[PBE0-D3(BJ)//ωB97X-D3(BJ)] gaseous FeBr2, name: iron dibromide (remark: not checked against measurements): vertical ionization energy = 9.76 eV, adiabatic ionisation potential (AIP) = 9.67 eV, vertical electron affinity = 2.02 eV, electron affinity E(optimized neutral) − E(optimized anion) = 2.04 eV, anion vertical electron detachment energy (VEDE) = 2.09 eV